At the r2SCAN level, anti-ThCr2Si2-type BiLa2O2 shows a Bi 6p electron count per atom (filled states) of 3.7, an occupied Bi 6p band centre relative to E_F of -1.55 eV, an O 2p electron count per atom (filled states) of 4.7 and an occupied O 2p band centre relative to E_F of -4.24 eV.

According to r2SCAN, tetragonal Al8Fe4Sm [I4/mmm] has a Sm 5d electron count per atom (filled states) of 2.6, an occupied Sm 5d band centre relative to E_F of -2.61 eV, a Fe 3d electron count per atom (filled states) of 6.9, an occupied Fe 3d band centre relative to E_F of -2.28 eV, an Al 3p electron count per atom (filled states) of 2.3 and an occupied Al 3p band centre relative to E_F of -3.77 eV.

According to r2SCAN, monoclinic Rb5IO6 [C2/m] has a Rb 4p electron count per atom (filled states) of 6.0, an occupied Rb 4p band center relative to the valence band maximum of -10.18 eV, an I 5p electron count per atom (filled states) of 1.5, an occupied I 5p band center relative to the valence band maximum of -5.31 eV, an O 2p electron count per atom (filled states) of 5.2 and an occupied O 2p band center relative to the valence band maximum of -1.57 eV.

According to r2SCAN, tetragonal Ga2MnTi [P4/mmm] has a Ti 3d electron count per atom (filled states) of 3.0, an occupied Ti 3d band centre relative to E_F of -1.55 eV, a Mn 3d electron count per atom (filled states) of 5.7, an occupied Mn 3d band centre relative to E_F of -2.62 eV, a Ga 4s electron count per atom (filled states) of 1.1 and an occupied Ga 4s band centre relative to E_F of -7.18 eV.

According to r2SCAN, orthorhombic AlMnCa2Se5 [Cmc2_1] has a Mn 3d electron count per atom (filled states) of 5.3, an occupied Mn 3d band centre relative to E_F of -3.34 eV, an Al 3p electron count per atom (filled states) of 1.7, a Se 4p electron count per atom (filled states) of 5.0 and an occupied Se 4p band centre relative to E_F of -2.72 eV.

According to r2SCAN, hexagonal Ni5Sc [P6/mmm] has a Sc 3d electron count per atom (filled states) of 1.8, an occupied Sc 3d band centre relative to E_F of -2.50 eV, a Ni 3d electron count per atom (filled states) of 8.8 and an occupied Ni 3d band centre relative to E_F of -2.09 eV.

At the r2SCAN level, rhombohedral K2MgSe2O6 [R-3m] shows a K 3p electron count per atom (filled states) of 6.0, an occupied K 3p band center relative to the valence band maximum of -11.74 eV, a Se 4p electron count per atom (filled states) of 2.2, an occupied Se 4p band center relative to the valence band maximum of -4.57 eV, an O 2p electron count per atom (filled states) of 5.0 and an occupied O 2p band center relative to the valence band maximum of -2.28 eV.

At the r2SCAN level, orthorhombic Ga2CrHf [Pnma] shows a Ga 4p electron count per atom (filled states) of 2.3 and an occupied Ga 4p band centre relative to E_F of -3.12 eV.

At the r²SCAN+U level, Ruddlesden-Popper Fe3Sr4O10 shows a Fe 3d electron count per atom (filled states) of 5.6, an occupied Fe 3d band centre relative to E_F of -6.11 eV, an O 2p electron count per atom (filled states) of 5.1 and an occupied O 2p band centre relative to E_F of -2.60 eV.

According to r2SCAN, tetragonal BePt4Co [P4/mmm] has a Co 3d electron count per atom (filled states) of 7.6, an occupied Co 3d band centre relative to E_F of -2.86 eV, a Pt 5d electron count per atom (filled states) of 9.0 and an occupied Pt 5d band centre relative to E_F of -3.52 eV.

According to r2SCAN, orthorhombic FrH2PO2 [Pnma] has a H 1s electron count per atom (filled states) of 1.1, an occupied H 1s band center relative to the valence band maximum of -3.68 eV, a P 3p electron count per atom (filled states) of 1.9, an occupied P 3p band center relative to the valence band maximum of -4.64 eV, an O 2p electron count per atom (filled states) of 5.1 and an occupied O 2p band center relative to the valence band maximum of -1.62 eV.

At the r2SCAN level, hexagonal InPt2Dy [P6_3/mmc] shows a Dy 5d electron count per atom (filled states) of 2.1, an occupied Dy 5d band centre relative to E_F of -2.94 eV, a Pt 5d electron count per atom (filled states) of 9.0, an occupied Pt 5d band centre relative to E_F of -3.28 eV, an In 5s electron count per atom (filled states) of 1.2 and an occupied In 5s band centre relative to E_F of -6.32 eV.

According to r2SCAN, cubic ZnLa4Si [F-43m] has a La 5d electron count per atom (filled states) of 2.3, an occupied La 5d band centre relative to E_F of -1.25 eV, a La 4f electron count per atom (filled states) of 0.1, an occupied La 4f band centre relative to E_F of -0.94 eV, a Zn 3d electron count per atom (filled states) of 10 and an occupied Zn 3d band centre relative to E_F of -6.97 eV.

At the r2SCAN level, orthorhombic IrNb2B2 [Immm] shows a Nb 4d electron count per atom (filled states) of 4.1, an occupied Nb 4d band centre relative to E_F of -3.00 eV, an Ir 5d electron count per atom (filled states) of 7.7, an occupied Ir 5d band centre relative to E_F of -4.04 eV, a B 2p electron count per atom (filled states) of 2.5 and an occupied B 2p band centre relative to E_F of -4.35 eV.

At the r2SCAN level, Sc4MgRu5 [P4/mmm] shows a Sc 3d electron count per atom (filled states) of 1.8, an occupied Sc 3d band centre relative to E_F of -1.81 eV, a Ru 4d electron count per atom (filled states) of 7.6 and an occupied Ru 4d band centre relative to E_F of -1.63 eV.

According to r2SCAN, trigonal In6PtSr2 [P-3m1] has a Pt 5d electron count per atom (filled states) of 9.1, an occupied Pt 5d band centre relative to E_F of -3.17 eV, an In 5s electron count per atom (filled states) of 1.3, an occupied In 5s band centre relative to E_F of -5.38 eV, an In 5p electron count per atom (filled states) of 2.2 and an occupied In 5p band centre relative to E_F of -2.74 eV.

At the r²SCAN+rVV10 level, BaAg8Te6 [R-3] shows an Ag 4d electron count per atom (filled states) of 9.9, an occupied Ag 4d band centre relative to E_F of -4.16 eV, a Ba 5p electron count per atom (filled states) of 6.0, an occupied Ba 5p band centre relative to E_F of -13.15 eV, a Te 5s electron count per atom (filled states) of 1.9 and an occupied Te 5s band centre relative to E_F of -10.88 eV.

At the r2SCAN level, monoclinic Sc2Si9B36C [Cm] shows a Sc 3d electron count per atom (filled states) of 1.6, an occupied Sc 3d band center relative to the valence band maximum of -3.28 eV, a Si 3p electron count per atom (filled states) of 2.6, an occupied Si 3p band center relative to the valence band maximum of -3.20 eV, a B 2p electron count per atom (filled states) of 2.4 and a C 2p electron count per atom (filled states) of 3.5.

According to r2SCAN, Mn2RuIr [P4/mmm] has a Mn 3d electron count per atom (filled states) of 5.6, an occupied Mn 3d band centre relative to E_F of -2.86 eV, a Ru 4d electron count per atom (filled states) of 7.4, an occupied Ru 4d band centre relative to E_F of -2.63 eV, an Ir 5d electron count per atom (filled states) of 8.0 and an occupied Ir 5d band centre relative to E_F of -3.32 eV.

According to r²SCAN+rVV10, rhombohedral In2TbRbI6 [R3] has an I 5p electron count per atom (filled states) of 5.4 and an occupied I 5p band center relative to the valence band maximum of -2.18 eV.

At the r²SCAN+U level, orthorhombic WCr2BiO8 [Cmmm] shows a W 5d electron count per atom (filled states) of 3.0, an occupied W 5d band centre relative to E_F of -5.72 eV, an O 2p electron count per atom (filled states) of 4.9 and an occupied O 2p band centre relative to E_F of -4.09 eV.

According to r2SCAN, tetragonal Ga3Zn4AgSr2 [P-4m2] has an Ag 4d electron count per atom (filled states) of 9.8, an occupied Ag 4d band centre relative to E_F of -5.17 eV, a Zn 3d electron count per atom (filled states) of 10, an occupied Zn 3d band centre relative to E_F of -7.47 eV, a Ga 4s electron count per atom (filled states) of 1.6 and an occupied Ga 4s band centre relative to E_F of -6.24 eV.

At the r²SCAN+U level, monoclinic SrCu2Te2O6Cl2 [P2_1] shows a Cu 3d electron count per atom (filled states) of 9.2, an occupied Cu 3d band center relative to the valence band maximum of -3.34 eV, a Te 5s electron count per atom (filled states) of 1.4, an occupied Te 5s band center relative to the valence band maximum of -8.22 eV, a Te 5p electron count per atom (filled states) of 1.9 and an occupied Te 5p band center relative to the valence band maximum of -4.18 eV.

According to r2SCAN, tetragonal Mg5Ge3 [I4/mcm] has a Ge 4s electron count per atom (filled states) of 1.7, an occupied Ge 4s band centre relative to E_F of -8.57 eV, a Ge 4p electron count per atom (filled states) of 4.1 and an occupied Ge 4p band centre relative to E_F of -2.83 eV.

At the r2SCAN level, tetragonal Ga3Ir4NbY2 [P-4m2] shows a Ga 4s electron count per atom (filled states) of 1.1, an occupied Ga 4s band centre relative to E_F of -7.36 eV, a Ga 4p electron count per atom (filled states) of 2.3 and an occupied Ga 4p band centre relative to E_F of -3.39 eV.

At the r2SCAN level, orthorhombic GeO2 (germanium(IV) oxide) [C222_1] shows a Ge 4s electron count per atom (filled states) of 0.5, an occupied Ge 4s band center relative to the valence band maximum of -7.33 eV, a Ge 4p electron count per atom (filled states) of 0.9, an occupied Ge 4p band center relative to the valence band maximum of -3.78 eV, an O 2p electron count per atom (filled states) of 5.0 and an occupied O 2p band center relative to the valence band maximum of -1.89 eV.

According to r2SCAN, CsRb3Hg2Sn2 [Pm] has a Sn 5s electron count per atom (filled states) of 1.7, an occupied Sn 5s band center relative to the valence band maximum of -6.39 eV, a Sn 5p electron count per atom (filled states) of 3.8 and an occupied Sn 5p band center relative to the valence band maximum of -1.11 eV.

At the r²SCAN+U level, tetragonal Np3LaCs4O12 [I4/mmm] shows a Np 6d electron count per atom (filled states) of 1.7, an occupied Np 6d band center relative to the valence band maximum of -3.35 eV, a Np 5f electron count per atom (filled states) of 3.6, an occupied Np 5f band center relative to the valence band maximum of -1.65 eV, an O 2p electron count per atom (filled states) of 4.7 and an occupied O 2p band center relative to the valence band maximum of -2.24 eV.

According to r²SCAN+U, monoclinic FeBa2TeO6 [C2/m] has a Ba 5p electron count per atom (filled states) of 5.9, an occupied Ba 5p band center relative to the valence band maximum of -12.23 eV, a Fe 3d electron count per atom (filled states) of 6.2, an occupied Fe 3d band center relative to the valence band maximum of -3.60 eV, a Te 5s electron count per atom (filled states) of 0.7 and an occupied Te 5s band center relative to the valence band maximum of -10.56 eV.

At the r²SCAN+rVV10 level, AgSn2GeAs4 [I-42m] shows an Ag 4d electron count per atom (filled states) of 9.7, an occupied Ag 4d band centre relative to E_F of -5.22 eV, a Sn 5s electron count per atom (filled states) of 1.4, an occupied Sn 5s band centre relative to E_F of -8.45 eV, a Sn 5p electron count per atom (filled states) of 2.2 and a Ge 4s electron count per atom (filled states) of 1.4.

According to r2SCAN, tetragonal GdBa2O4 [I4/mmm] has an O 2p electron count per atom (filled states) of 5.0 and an occupied O 2p band centre relative to E_F of -1.63 eV.

At the r2SCAN level, orthorhombic Pt3Y2Si2 [Pbam] shows an Y 4d electron count per atom (filled states) of 2.2, an occupied Y 4d band centre relative to E_F of -3.00 eV, a Pt 5d electron count per atom (filled states) of 8.9, an occupied Pt 5d band centre relative to E_F of -3.97 eV, a Si 3p electron count per atom (filled states) of 2.9 and an occupied Si 3p band centre relative to E_F of -4.13 eV.